DFT results

According to DFT-LDA, CdMg7S6Te2 (P3m1) has a hole mass (harmonic mean over directions) of 0.454 m_e.
According to PET-OMAD-S (machine-learned potential), K2NiF4-type Sr2ZrO4 (under uniaxial strain of -2.4% in the [001] direction, other dimensions fixed) has an energy relative to the unstrained cell of 6.731 meV/atom and a uniaxial stress, positive in tension of -6.110 GPa.
According to DFT (PBEsol), CsBrF6 (R-3, No. 148) (uniaxial [0001] strain of -0.75%) has a static permittivity of 6.7.
According to DFT-LDA, GeSSe (P3m1, No. 156) (remark: without LO-TO splitting) has a top optical phonon of 353 cm⁻¹.